Computed values

transition-state theory on rev-vdW-DF2//r²SCAN+rVV10 (no better than guessing on published processes) gives the initial uptake of tetrakis(dimethylamido)hafnium after the inhibitor acetic acid (100 Pa; a full layer wherever it stays) on bare Cu(111) versus amorphous SiO2 with 4.1 OH per nm² (precursor at 10 Pa) (remark: this method missed its lab check on sticking probabilities; first steps on ideal surfaces, not a film's selectivity; one patch of a glass that a learned potential made; the limits are for a further step that takes 1 s or no time; the slab has a lower form; this approach missed its lab check on selectivity; uptake on Cu(111) is rough; uptake on SiO2 is rough) a log10 uptake-rate ratio, Cu(111) over SiO$_{2}$, at 150 °C (lower bound) of -17.6 and an upper bound of log_10(r_Cu(111)/r_SiO$_{2}$), r = uptake rate, at 150 °C of -6.9.